Nb_Ti substitutional defect in amorphous Ti35Al15N50, averaged over sites / RPBE on r2SCAN geometries (remark: not checked against measurements; a learned potential made the glass; sites were chosen for an easy hop of the host's atom) / binding energy to a neighboring Ti vacancy (positive = attractive) 0.09 eV / activation barrier for a jump into an adjacent vacant Ti site 0.62 eV / vacancy-hop activation energy relative to Ti self-diffusion (migration barrier difference minus binding energy) 0.07 eV
Au on Ti's site in amorphous TiB2, mean over sites / RPBE on r2SCAN geometries (remark: not checked against measurements; a learned potential made the glass; some hops don't start from their lowest state; some hops differ from the host atom's; sites were chosen for an easy hop of the host's atom) / binding energy to a neighboring Ti vacancy (positive = attractive) 0.20 eV